1. Ni5Sb [C2/m, No. 12]: r²SCAN (remark: the magnetic order is undecided) maximum atomic magnetic moment μ_max 0.43 μ_B, saturation magnetization 0.00 T, abs(P(EF)) 0.0 %, energetic preference for ferromagnetism over the lowest-lying alternative ordering -3 meV per magnetic atom
2. CsCoS2 [Cmce, No. 64]: r²SCAN maximum atomic magnetic moment μ_max 2.09 μ_B, saturation magnetization 0.00 T, energetic preference for ferromagnetism over the lowest-lying alternative ordering -286 meV per magnetic atom
3. NaTi2O4 [P2/m, No. 10]: r2SCAN+U maximum atomic magnetic moment μ_max 0.64 μ_B, saturation magnetization 0.00 T
4. AcCoO3 [Imma, No. 74]: r2SCAN+U maximum atomic magnetic moment μ_max 2.03 μ_B, abs(P(EF)) 100 %
5. K2MgPuO6 [Fm-3m, No. 225]: r²SCAN maximum atomic magnetic moment μ_max 1.03 μ_B, saturation magnetization 0.00 T, abs(P(EF)) 0.0 %, energetic preference for ferromagnetism over the lowest-lying alternative ordering -91.9 meV per magnetic atom
6. SrLaCuFeO5 [Pmmm]: r²SCAN maximum atomic magnetic moment μ_max 3.53 μ_B, saturation magnetization 0.00 T, energetic preference for ferromagnetism over the lowest-lying alternative ordering -131 meV per magnetic atom
7. MnVS2 [P6_3mc, No. 186]: r²SCAN maximum atomic magnetic moment μ_max 4.24 μ_B, saturation magnetization 0.00 T, energetic preference for ferromagnetism over the lowest-lying alternative ordering -182 meV per magnetic atom
8. Y4Ag4O9 [Cm]: r²SCAN maximum atomic magnetic moment μ_max 0.62 μ_B, saturation magnetization 0.00 T, energetic preference for ferromagnetism over the lowest-lying alternative ordering -77 meV per magnetic atom